DFT results

[r2SCAN meta-GGA] Mg2As2O7·2H2O (P2_1/c): electrons per atom (filled shells, O 2p) = 5.1, band centre from the valence band top (filled shells, O 2p) = -2.30 eV
[r2SCAN meta-GGA] TaRh8 (I4/mmm): electrons per atom (filled shells, Ta 5d) = 3.7, band centre from the Fermi level (filled shells, Ta 5d) = -3.25 eV, electrons per atom (filled shells, Rh 4d) = 8.2, band centre from the Fermi level (filled shells, Rh 4d) = -2.91 eV
[r2SCAN meta-GGA] La2Y3S4 (C2/m): electrons per atom (filled shells, La 5d) = 2.2, band centre from the Fermi level (filled shells, La 5d) = -2.22 eV, electrons per atom (filled shells, La 4f) = 0.2, band centre from the Fermi level (filled shells, La 4f) = -2.15 eV, electrons per atom (filled shells, Y 4d) = 2.1, electrons per atom (filled shells, S 3p) = 4.6
[r2SCAN meta-GGA] Sc2Ni2Si (Immm): electrons per atom (filled shells, Sc 3d) = 1.9, band centre from the Fermi level (filled shells, Sc 3d) = -2.21 eV, electrons per atom (filled shells, Ni 3d) = 8.9, band centre from the Fermi level (filled shells, Ni 3d) = -2.37 eV, electrons per atom (filled shells, Si 3p) = 3.4, band centre from the Fermi level (filled shells, Si 3p) = -3.53 eV
[r2SCAN meta-GGA] MnCoZn (I4mm): electrons per atom (filled shells, Mn 3d) = 5.8, band centre from the Fermi level (filled shells, Mn 3d) = -2.33 eV, electrons per atom (filled shells, Co 3d) = 8.0, band centre from the Fermi level (filled shells, Co 3d) = -1.85 eV, electrons per atom (filled shells, Zn 3d) = 9.9, band centre from the Fermi level (filled shells, Zn 3d) = -7.30 eV
[r2SCAN meta-GGA] Hf2Ru5ZnB2 (P4/mbm): electrons per atom (filled shells, B 2p) = 2.5, band centre from the Fermi level (filled shells, B 2p) = -4.04 eV
[r2SCAN meta-GGA] Ni12Ge3Sb (P4/mmm): electrons per atom (filled shells, Sb 5s) = 1.6, band centre from the Fermi level (filled shells, Sb 5s) = -11.18 eV, electrons per atom (filled shells, Sb 5p) = 3.5, band centre from the Fermi level (filled shells, Sb 5p) = -5.72 eV
[r2SCAN meta-GGA] La5Pd2Pt5 (C2/m): electrons per atom (filled shells, La 5d) = 2.0, band centre from the Fermi level (filled shells, La 5d) = -2.86 eV, electrons per atom (filled shells, La 4f) = 0.2, band centre from the Fermi level (filled shells, La 4f) = -2.53 eV, electrons per atom (filled shells, Pd 4d) = 9.3, band centre from the Fermi level (filled shells, Pd 4d) = -3.18 eV
[r2SCAN+U] FeTa3(PO4)6 (R3): electrons per atom (filled shells, Fe 3d) = 5.5, band centre from the valence band top (filled shells, Fe 3d) = -5.36 eV, electrons per atom (filled shells, Ta 5d) = 2.3, band centre from the valence band top (filled shells, Ta 5d) = -4.77 eV, electrons per atom (filled shells, P 3p) = 1.0, band centre from the valence band top (filled shells, P 3p) = -5.24 eV
[r2SCAN+rVV10] K2CeSbSe4 (P2/m): electrons per atom (filled shells, K 3p) = 6.0, band centre from the valence band top (filled shells, K 3p) = -14.57 eV, electrons per atom (filled shells, Ce 5d) = 1.8, electrons per atom (filled shells, Ce 4f) = 1.2, band centre from the valence band top (filled shells, Ce 4f) = -0.22 eV, electrons per atom (filled shells, Sb 5s) = 1.9
[r2SCAN meta-GGA] La4Cu2Au5 (P2/m): electrons per atom (filled shells, La 5d) = 2.2, band centre from the Fermi level (filled shells, La 5d) = -2.64 eV, electrons per atom (filled shells, La 4f) = 0.2, band centre from the Fermi level (filled shells, La 4f) = -2.46 eV, electrons per atom (filled shells, Cu 3d) = 9.7, band centre from the Fermi level (filled shells, Cu 3d) = -2.99 eV
[r2SCAN meta-GGA] sulphohalite (Na6(SO4)2ClF): electrons per atom (filled shells, F 2p) = 5.8, band centre from the valence band top (filled shells, F 2p) = -1.78 eV
[r2SCAN meta-GGA] hunchunite (Au2Pb): electrons per atom (filled shells, Au 5d) = 9.7, band centre from the Fermi level (filled shells, Au 5d) = -4.11 eV, electrons per atom (filled shells, Pb 6s) = 1.9, band centre from the Fermi level (filled shells, Pb 6s) = -7.90 eV, electrons per atom (filled shells, Pb 6p) = 2.3, band centre from the Fermi level (filled shells, Pb 6p) = -3.06 eV
[r2SCAN meta-GGA] TiV3Ga2C2 (P3m1): electrons per atom (filled shells, Ti 3d) = 2.9, band centre from the Fermi level (filled shells, Ti 3d) = -2.65 eV, electrons per atom (filled shells, V 3d) = 3.9, band centre from the Fermi level (filled shells, V 3d) = -2.63 eV, electrons per atom (filled shells, Ga 4s) = 1.2, band centre from the Fermi level (filled shells, Ga 4s) = -6.48 eV
[r2SCAN+rVV10] C22H24N4O4Zn (P-1): electrons per atom (filled shells, N 2p) = 3.4, band centre from the valence band top (filled shells, N 2p) = -4.60 eV, electrons per atom (filled shells, H 1s) = 0.7, band centre from the valence band top (filled shells, H 1s) = -5.69 eV, electrons per atom (filled shells, Zn 3d) = 10, band centre from the valence band top (filled shells, Zn 3d) = -4.11 eV
[r2SCAN+rVV10] C8H6N4O8 (P21/c): electrons per atom (filled shells, N 2p) = 2.5, band centre from the valence band top (filled shells, N 2p) = -4.91 eV